Q: What does HSE06 ΔSCF on r²SCAN+rVV10 geometries give for a Cl atom (in Cl2Hf; bonded to Hf, and to Zr of the surface) of the adsorbed product of the step O-H* + O-HfCl3* → (O)2HfCl2* + HCl (earlier: HfCl4 binds at O-H and loses Cl as HCl) on hydroxylated monoclinic ZrO<sub>2</sub> (-111) facet with 4.5 μ-OH groups per nm² (coverage 0.75 × 10¹⁴ cm⁻²) (remark: not checked against measurements; the product may have lower forms)?
A: The core-level Cl 2p3/2 binding-energy shift (relative to Cl bonded to Hf in gaseous HfCl4) is -2.96 eV.

Task: estimate the LAK ΔSCF on r²SCAN geometries result for a Hf atom (bonded to 7 O at 2.08 to 2.22 Å; 1.9 Å from the defect's centre; 5.1 Å into the monoclinic HfO2(010) from the electrode's outer plane) at an O vacancy (4.1 Å into the monoclinic HfO2(010) from the electrode's outer plane) in a stack of Pt(111)/monoclinic HfO<sub>2</sub>(010)/Pt(111) stack (remark: atoms' shifts narrowly missed their lab check; one small model of the interface; atoms move off their sites; the defect has rebonded away from its first site; the frozen core made Hf's shifts 21% too large in test molecules).
Answer: core-level Hf 4f binding-energy shift (relative to the same atom without the defect) 0.37 eV

Task: estimate the HSE06 on r²SCAN geometries result for CdTe (cadmium telluride) (F-43m) (under (111)[-1-12] shear, all other stress components relaxed) (remark: past the first instability in r2SCAN; on a coarse k-mesh that may miss the band edges).
Answer: band gap (at r2SCAN's highest stress) 0.85 eV

Task: estimate the r²SCAN+rVV10 result for the etch step (*O)2Si(OH)2 + HF(g) + MeOH(g) → (*O)2SiF(OH) + CH3OH(g) + H2O(g) (HF replacing OH, with MeOH as the proton's relay) on hydroxylated α-quartz SiO<sub>2</sub>(0001) surface with a geminal silanol density of 9.7 OH/nm² (1.44 nm² surface cell).
Answer: zero-point correction to the activation barrier (from the adsorbed state) 0.03 eV, zero-point correction to the transition-state energy (relative to the separated reactants) 0.16 eV, zero-point correction to the co-adsorption energy of both molecules before reaction 0.13 eV and zero-point correction to the reaction energy (from the separated reactants to the separated products) 0.00 eV

Q: What does r²SCAN+rVV10//rev-vdW-DF2 give for MoO<sub>2</sub>(acac)2 on Mo(110) bearing 4.6 O per square nanometre (1.75 nm² cell, acac: acetylacetonate) (remark: the same calculation in rev-vdW-DF2 missed its lab check on clean surfaces)?
A: The adsorption energy (negative if bound) is -6.15 eV.

Q: What does r2SCAN give for the F-43m AlAs host with cadmium incorporated at 3.12% of the aluminum lattice positions (6.8×10²⁰ cm⁻³) (periodically repeated neutral dopants, lattice constants fixed at the undoped r2SCAN values, no SOC) (remark: not checked against measurements)?
A: The shift on doping of the lowest level into which the valence band edge splits is -0.409 eV, the spectral weight of the lowest level into which the valence band edge splits is 16 %, the shift on doping of the second-lowest level into which the valence band edge splits is 0.142 eV and the spectral weight of the second-lowest level into which the valence band edge splits is 82 %.

Q: What does r²SCAN+rVV10 give for a free-standing ZrO<sub>2</sub> slab (parent phase: tetragonal P42/nmc, orientation: (101), cation layers: 6) (3.6 × 3.6 × 5.2 Å cell setting, bare surfaces, 2 Zr replaced by Ga in the 2nd cation layer and 1 O removed from the slab per 45 Å² cell) (remark: not checked against measurements)?
A: The mean effective coordination number of Ga is 4.4, the mean bond length of Ga is 1.924 Å, the mean Bader charge of Ga is 1.97 e, the shortest distance from Ga to Ga is 3.49 Å, the shortest distance from Ga to O vacancy is 2.42 Å and the mean change in the bond vectors far from the dopants is 0.05 Å.

Q: What does PBEsol give for an isolated Au adatom on V(110) (remark: the same calculation in r2SCAN+rVV10 missed its lab check on metal adatoms)?
A: The adsorption energy from the free atom (negative if bound) is -4.476 eV.

Q: What does r²SCAN+rVV10//rev-vdW-DF2 give for the reaction SiF3N(CH3)2* → N(CH3)2* + SiF3* on Ni/Si-terminated NiSi(010) (axes b < a < c) (remark: the same calculation in rev-vdW-DF2 missed its lab check)?
A: The activation barrier from the adsorbed reactant is 0.21 eV and the energy of the transition state relative to the gas-phase reactant is -0.59 eV.

Task: estimate the r2SCAN result for a nitrogen substitutional on oxygen (NO) in A-type lanthana (charge +4, at a 4-fold site of O, C1 but nearly Cs symmetry, local vibrational mode: the 2nd highest of 3, an asymmetric O-N-O stretch) (remark: its lab check passed, but had no case like this).
Answer: harmonic wavenumber 879 cm-1 and harmonic wavenumber (¹⁵N in place of ¹⁴N at the defect's N) 861 cm-1

Q: What does HSE06 give for a zinc–sulfur defect pair (ZnSi–SSi) in Si (silicon) (charge +1, spin 1/2, about Cs symmetry, nucleus: Si with 4 Si at 2.35 to 2.36 Å, 3.81 Å from the atom with the most spin, mean of 2 alike, the lower in isotropic coupling's size of 2 such) (remark: probably depends on the cell's size; the isotropic part lacks core polarization)?
A: The isotropic ²⁹Si hyperfine coupling a is -3.71 MHz and the axial ²⁹Si hyperfine coupling b (A∥ = a + 2b) is -2.50 MHz.

Q: What does DD-PBE0 on HSE06 geometries give for Al on Ge's site next to Al on Ge's site in α-quartz GeO2 (P3121) (charge -1, spin 1/2, about C1 symmetry, nucleus: Ge with 4 O at 1.70 to 1.75 Å, 4.35 Å from the atom with the most spin) (remark: the isotropic part lacks core polarization)?
A: The isotropic ⁷³Ge hyperfine coupling a is 0.51 MHz and the axial ⁷³Ge hyperfine coupling b (A∥ = a + 2b) is -0.03 MHz.

Task: estimate the ωB97M-V/SMD//B3LYP-D4 with 12 explicit outer waters and a learned potential's vibrations result for the aqueous conversion of [Sc(NO3)(OH)(H2O)4]⁺ (pentagonal bipyramidal, singlet, ligand bound by 2 O) to [Sc(NO3)(OH)(H2O)5]⁺ (capped trigonal prismatic, singlet, ligand bound by 1 O) (balanced by liquid water; ligand, in any protonation state: nitrate) (remark: not checked against measurements; unsure by about 10 kJ/mol).
Answer: standard Gibbs energy change at 25 °C 13.0 kJ/mol

Task: estimate the PBE0-D3(BJ) on r²SCAN+rVV10 geometries result for the reaction Ge-S + H2 → Ge-H + H-S of one molecule with one Ge-S bond in GeS<sub>2</sub> in the amorphous state (one site picked for a low-lying product, d(Ge–S) = 2.14 Å, ∠Ge–S–Ge = 104°, attacked Ge bound to 3 S, leaving S to 2 Ge) (remark: not checked against measurements; a learned potential made the glass).
Answer: energy of the molecule beside the bond before it reacts (relative to the free gas and the empty glass) -0.13 eV

Q: What does r²SCAN on r²SCAN+rVV10 geometries give for a surface Pt atom (bonded to 9 Pt, and to Ta of the adsorbate; 0.1 Å above the adsorbate-free surface's top heavy atom; one of 2 alike) beside the adsorbed product of the step TaCl5 → TaCl4* + Cl* on adsorbate-free Pt(111) (coverage 0.94 × 10¹⁴ cm⁻²) (remark: the program warned about the relaxation's electronic state; the product may have lower forms)?
A: The Bader charge of Pt (ground state) is -0.24 e and the Bader charge of Pt (with the core hole, counting its charge) is -0.15 e.

Q: What does r2SCAN give for an In atom (bonded to 4 O; to 5 O without the defect; 2.40 Å from the defect) at an O vacancy holding one H (charge +1; as H on metal; the missing O was bonded to 1 In and 3 Zn; nearest metals Zn at 2.1 Å, Zn at 2.2 Å, Zn at 2.4 Å, In at 2.4 Å and Zn at 3.1 Å) in amorphous InZnO_x (In/Zn = 1/5) (remark: not checked against measurements; a learned potential made the glass; without the cell's charged background, about 0.2 eV higher per unit of positive charge; with the core hole its sign may differ)?
A: The initial-state In 1s binding-energy shift (relative to its element's mean in the defect-free film) is 0.59 eV and the initial-state In 1s binding-energy shift (relative to the same atom without the defect) is 0.53 eV.